Simulation summary

Compound & Symmetry & Case & Functional & Remark & Result & measured \\
\hline
cubic Sc$_{2}$O$_{3}$ & - & Al$_{Sc}$-V$_{Sc}$ complex & HSE06 & - & binding energy E$_{b}$ (Al$_{Sc}^{0}$ + V$_{Sc}^{0}$ ⇌ (Al$_{Sc}$-V$_{Sc}$)$^{0}$, positive if bound) 0.43 eV; binding energy E$_{b}$ (Al$_{Sc}^{0}$ + V$_{Sc}^{-3}$ ⇌ (Al$_{Sc}$-V$_{Sc}$)$^{-3}$, positive if bound) -0.16 eV & - \\
monoclinic Ca$_{5}$Pd$_{2}$ & No. 15 & neutral V$_{Pd}$ defect, Pd-rich & r²SCAN & - & defect formation energy 1.86 eV & - \\
orthorhombic LaGaO3 & Pnma & La migration by the vacancy mechanism, charge: 3, path: the easiest & r²SCAN on a learned potential's paths & - & E$_{mig}$ 3.52 eV & - \\
rhombohedral KTlO$_{2}$ & No. 166 & (21$\bar{3}$4) surface plane, KTlO$_{2}$-terminated, with KTlO$_{2}$ beneath & r²SCAN & - & E$_{surf}$ 0.60 J/m^2 & - \\
α-quartz SiO$_{2}$ & No. 154 & Hf$_{Si}$-S$_{O}$ complex & PBE0 & some electrons of Hf_Si–S_O(-2) may be the host's own; the host may rearrange around Hf_Si–S_O(-2) & transition level ε(0/-2) measured from the VBM 7.47 eV & - \\
rhombohedral Te & No. 148 & (11$\bar{2}$0) surface plane, Te-terminated, with Te and Te beneath, from the bulk band edges & r²SCAN+rVV10 & - & CBM depth below vacuum 4.37 eV & Te (P3121): electron affinity = 4.6 eV \\
cubic TiC & - & dilute Co solute & r²SCAN & it replaces Ti; with a chemical potential of -1.96 eV for the replaced atom & solution energy referenced to the solute's elemental chemical potential 2.57 eV & - \\
chalcopyrite In$_{0.5}$Ga$_{0.5}$P & No. 122 & - & r²SCAN & - & computed electronic band gap 1.60 eV & In0.5Ga0.5P (phase not stated): band gap = 1.83 eV (p-type) \\
La3CoWO6S3 & P63/m & O vacancy, in the growth that favours it most & r²SCAN with HSE06 band edges & further charges may be stable & ΔH$_{f}$ (E$_{F}$ = E$_{VBM}$ + E$_{g}$/2) 0.77 eV & - \\
CoPt3 & Pm-3m & neutral Co vacancy, Co-rich & r²SCAN & - & defect formation energy 1.02 eV & - \\
Mn3Co4Ge & I4/mmm & (101) surface, ending in half a plane of Ge over Co & r²SCAN & - & directionally averaged tensile surface stress -0.5 N/m & - \\
orthorhombic CsNaTiO$_{3}$ & No. 63 & F$_{O}$ defect, site 8e at 0.29 0 0 & HSE06 & - & transition level ε(+1/0) measured from the VBM 4.44 eV; transition level ε(+1/0) measured down from the CBM 0.72 eV & - \\
Cd8Te7Se & F-43m & interstitial Te & HSE06 & - & transition level ε(+1/0) measured from the VBM 0.26 eV; transition level ε(+1/0) measured down from the CBM 1.14 eV & - \\
K2Pb(OH)6 & R-3 & O vacancy & HSE06 & further charges may be stable & transition level ε(+2/+1) measured from the VBM 2.34 eV; transition level ε(+2/+1) measured down from the CBM 1.45 eV; transition level ε(+1/0) measured from the VBM 3.42 eV; transition level ε(+1/0) measured down from the CBM 0.38 eV & - \\
Sr4Hf3SnO12 & P-1 & Al on Hf's site, site 1a at 0 0 0 & r²SCAN with HSE06 band edges & further charges may be stable & unpaired electron count at charge 0 1; unpaired electron count at charge -1 0.00 & - \\
hexagonal Sr$_{3}$Ta$_{6}$Si$_{4}$O$_{26}$ & No. 189 & V$_{Ta}$ defect, in the growth that favours it most & r²SCAN with HSE06 band edges & further charges may be stable & ΔH$_{f}$ (E$_{F}$ = E$_{VBM}$ + E$_{g}$/2) 6.94 eV & - \\
NdNi2In & Pmma & (001) surface, ending in In over Nd & r²SCAN & - & work function Φ 3.76 eV & - \\
SrSnP & P4/nmm & (100) surface, ending in half a plane of SrSnP over SrSnP & r²SCAN+rVV10 & - & directionally averaged tensile surface stress 0.3 N/m & - \\
orthorhombic Ta$_{2}$Sb$_{2}$S$_{7}$ & No. 44 & V$_{S}$ defect, site 4d at 0 0.31 0.18, in the growth that favours it most & r²SCAN+rVV10 with HSE06 band edges & further charges may be stable & ΔH$_{f}$ (E$_{F}$ = E$_{VBM}$ + E$_{g}$/2) 0.08 eV & - \\
tetragonal BaZrO$_{3}$ & No. 140 & O$_{i}$ defect & HSE06 & further charges may be stable & transition level ε(0/-2) measured from the VBM 2.62 eV; transition level ε(0/-2) measured down from the CBM 2.08 eV & - \\
Ba2Bi2O5 & P21/c & - & r²SCAN & - & volume per atom 18.9 Å^3/atom & - \\
orthorhombic Y$_{2}$B$_{3}$C$_{2}$ & No. 65 & - & r²SCAN & - & E$_{form}$ -0.61 eV per atom & - \\
alpha-PbO & - & (103) surface plane, Pb-terminated, with O beneath, from the bulk band edges & HSE06 & - & CBM depth below vacuum 3.02 eV & - \\
monoclinic MnS$_{6}$F$_{2}$ & No. 12 & - & r²SCAN+rVV10 & - & exfoliation energy 24.9 meV Å⁻²; exfoliation energy 88 meV per atom; single-layer ionization energy (IE) 5.69 eV; χ (monolayer) 4.05 eV & - \\
beta-Ga$_{2}$O$_{3}$ & No. 12 & Be$_{Ga}$-In$_{Ga}$ complex & r²SCAN & - & binding energy E$_{b}$ (Be$_{Ga}^{+1}$ + In$_{Ga}^{0}$ ⇌ (Be$_{Ga}$-In$_{Ga}$)$^{+1}$, positive if bound) 0.11 eV; binding energy E$_{b}$ (Be$_{Ga}^{0}$ + In$_{Ga}^{0}$ ⇌ (Be$_{Ga}$-In$_{Ga}$)$^{0}$, positive if bound) 0.10 eV; binding energy E$_{b}$ (Be$_{Ga}^{-1}$ + In$_{Ga}^{0}$ ⇌ (Be$_{Ga}$-In$_{Ga}$)$^{-1}$, positive if bound) 0.08 eV & - \\
orthorhombic AlSiP$_{3}$ & No. 62 & (001) surface plane, terminated by 2 P, with P beneath & r²SCAN & - & computed band gap at the surface 0.52 eV & - \\
half-Heusler HfPdSn & - & (100) surface plane, terminated by half a plane of Pd, with HfSn beneath, from the bulk band edges & HSE06 & - & CBM depth below vacuum 3.76 eV & - \\
triclinic NbSe$_{2}$Cl$_{2}$ & No. 2 & V$_{Cl}$ defect, site 2i at 0.42 0.85 0.22 & HSE06 & - & transition level ε(+1/0) measured from the VBM 1.09 eV; transition level ε(+1/0) measured down from the CBM 0.79 eV; transition level ε(0/-1) measured from the VBM 1.15 eV; transition level ε(0/-1) measured down from the CBM 0.73 eV & - \\
monoclinic CuNbTe$_{2}$ & No. 11 & Cu and Nb on each other's sites, charge: 0 & r²SCAN & - & formation energy of a pair of neighbouring anti-site defects 2.29 eV & - \\
triclinic Ti$_{8}$O$_{15}$ & No. 2 & (001) surface plane, O-terminated, with Ti$_{2}$O beneath, from the bulk band edges & HSE06 & - & ionization potential 4.67 eV & - \\
Sc3Cu2Al & P4/mmm & neutral Al vacancy, Al-rich & r²SCAN & - & unrelaxed formation energy E$_{f}$ 2.25 eV; change in net magnetisation 0.0 μ_B & - \\
B0.929Sb0.071N & P21/m & random alloy & r²SCAN+rVV10 & The cell didn't keep the structure that is given, since its atoms moved up to 1.6 Å from their sites, the atoms of one kind of site moved 0.34 Å together and it was strained by 21%, so its values are those of a distorted form & volume per atom 11.1 Å^3/atom & - \\